Calculated properties

isolated slab of 6 cation layers cleaved from bulk rutile TiO2 (P42/mnm) along the (110) plane, 2×1 cell, bare, doped with 1 N for O and 1 F for O per 38 Å² cell, dopants in the second cation layer
functional: r2SCAN+rVV10
remark: not checked against measurements
E_sol(N), HF and NH3 consumed, H2O released: 1.603 eV per N
change in vacuum-level discontinuity on dopant incorporation (surface near the dopants minus remote surface): 0.00 eV

Ti(0001) whose terrace holds 3.4 Cl atoms per nm², etch step *TiCl3 + *Cl → TiCl4(g) (the Ti is an adatom, and takes Cl from the terrace), surface area of 1.19 nm² per cell
functional: rev-vdW-DF2//r2SCAN+rVV10
remark: not checked against measurements; its electronic state is in doubt; r2SCAN+rVV10's magnetism here may be an artefact; the products lie above the transition state; the saddle covers only part of the step
Ea: 0.36 eV
overall barrier height with desorption, max(Ej − Ei) for state j after state i: 5.74 eV

CF3C(OH)=CHC(O)CF3 adsorbed on the bare Pt(111) surface, molecularly adsorbed at 0.94 per nm²
functional: r2SCAN+rVV10
length of the shortest adsorbate-to-surface C-Pt bond: 2.11 Å
length of the shortest adsorbate-to-surface O-Pt bond: 2.09 Å
maximum change in C–O bond length upon adsorption: 0.131 Å
maximum change in C–C bond length upon adsorption: 0.065 Å
maximum change in O–H bond length upon adsorption: -0.011 Å

a shorted capacitor of polar (Pca21) Hf0.5Zr0.5O2 (001) between Ti-ended TiN(111) electrodes, 8 cation planes thick, ordered alloy, rock-salt TiN strained to fit the film, abrupt single-domain model, polarization counted from cubic fluorite, polarized from bottom to top, with one O vacancy between cation planes 2 and 3 from the bottom, on a site that is threefold in the bulk, one per 79 Å², neutral cell, planes counted from the interface that the polarization points away from
functional: r2SCAN+rVV10
remark: not checked against measurements; the film became distorted at an interface
PDOS of cation plane 1 at the Fermi level: 0.24 per eV per cation
PDOS of cation plane 2 at the Fermi level: 0.015 per eV per cation
PDOS of cation plane 3 at the Fermi level: 0.0024 per eV per cation
PDOS of cation plane 4 at the Fermi level: 0.00035 per eV per cation
PDOS of cation plane 5 at the Fermi level: 0.0011 per eV per cation
PDOS of cation plane 6 at the Fermi level: 0.014 per eV per cation

the aqueous cleavage of the Al-Sb bond of Al(OH)2(H2O)-SbH2 (a cluster model of AlSb) by acid hydrolysis with H3O⁺, 3 further explicit waters, etchant at 1 mol/L, hydrolysis
functional: r2SCAN-D4/SMD//B3LYP-D4
remark: this method missed its lab check; the change with temperature is unreliable; the metal has fewer neighbors than in many solids, so may react far more easily than its film; the metal may hold too few waters; ωB97M-V's barriers on metals are below measured ones
log10 of the Eyring rate constant per bond (s⁻¹) at 80 °C and 1 M etchant: 7.9
log10 of the Eyring rate constant per bond (s⁻¹) at 160 °C and 1 M etchant: 7.7

tetragonal SrTiO3 [I4/mcm], Co on Ti's site, charge +1, spin 1, about C1 symmetry, nucleus: O with 1 Co at 1.75 Å, 1 Ti at 2.27 Å and 4 Sr at 2.66 to 2.83 Å, 1.75 Å from the atom with the most spin
functional: hybrid DFT (HSE06)
remark: a lower, rearranged state exists; some of the distortion may be the host's own
a_iso(¹⁷O): -14.8 MHz
¹⁷O anisotropic hfi parameter (A∥ − a)/2: 14.8 MHz
¹⁷O quadrupolar coupling constant CQ: -5.32 MHz
electric field gradient asymmetry parameter: 0.05
integrated spin magnetization in the atom's Voronoi volume: 0.276 electrons
Ns↑ − Ns↓ in the atom's PAW sphere: 0.005 electrons

third saddle point along the reaction path for Ta–O bond rupture by HF in water-solvated TaO(OH)2-OTaO(OH)2 (cluster model for Ta2O5), 3 further explicit waters, etchant at 1 mol/L, a path on which the metal first binds the new group; at this point: Ta-O breaks and H transfer
functional: B3LYP-D4/C-PCM
internuclear distance of the scissile Ta–O bond to the leaving group: 2.945 Å
magnitude of the imaginary vibrational frequency: 92 cm⁻¹

alpha-quartz silica, Hf–Hf complex (Hf_Si–Hf_Si), ground-state configuration in each charge state
functional: hybrid DFT (HSE06)
remark: the pair may not be bound; the supercell may bias an open shell's anisotropy; depends on the cell's size; not checked against measurements
ε(+1/0) − E_VBM at ΔV/V = -1.5% (hydrostatic): 0.524 eV
ε(+1/0) − E_VBM at ΔV/V = +1.5% (hydrostatic): 0.374 eV
ε(+1/0) − E_VBM at -2% biaxial (001) strain: 0.634 eV
ε(+1/0) − E_VBM at +2% biaxial (001) strain: 0.244 eV
Fermi level above EV at which the stable charge state changes between +1 and 0, for the lowest-energy defect orientation at -1% strain under uniaxial stress along [100]: 0.507 eV
Fermi level above EV at which the stable charge state changes between +1 and 0, for the lowest-energy defect orientation at +1% strain under uniaxial stress along [100]: 0.376 eV

gas-phase protolysis MoH2Cp2 + HN(CH3)2 → MoH(N(CH3)2)Cp2 + H2
functional: ωB97X-D3(BJ)
ΔS_rxn at 298 K and 1 bar: -50.3 J/(mol K)
vibrational zero-point term in ΔrH: -21.9 kJ/mol

the transition state of the gas-phase protolysis TaH3Cp2 + PH3 → TaH2(PH2)Cp2 + H2, singlet path
functional: ωB97X-D3(BJ)
magnitude of the imaginary vibrational frequency: 429 cm⁻¹
Ta–H bond length (additional bond between the reactants): 1.93 Å
Mayer bond order (MBO) of the additional Ta–H bond linking the reactants: 0.28
total Hirshfeld charge of the reactant 1 fragment: 0.14 e

aqueous conversion of [Hf(OH)4(H2O)2] and C6H9N3O2 into [Hf(C6H8N3O2)(OH)3(H2O)] with elimination of 2 H2O, ligand, in any protonation state: L-histidinate
functional: ωB97M-V/SMD//B3LYP-D4 with no outer waters
remark: not checked against measurements, and ωB97M-V/SMD's mean absolute error on binding constants is 9.3 log units
decimal logarithm of the equilibrium constant K at 25 °C: 7.7
standard reaction free energy ΔG° at 25 °C: -44.0 kJ/mol

SiH2Cl adsorbed on the CH2CHCH2-precovered (3.4 nm⁻²), Co/Si-terminated CoSi(100) surface, in-plane cell area 1.17 nm²
functional: rev-vdW-DF2
remark: the layer rearranges into a higher form than its reference, and a lower one may exist
net charge of the adsorbed species by Bader analysis: -0.09 e
ΔΦ_ads: 0.20 eV
highest unscaled harmonic adsorbate frequency ω_max: 2098 cm⁻¹